F7HgKSn (P-31c) by r2SCAN -> volume 15.2 Å³/atom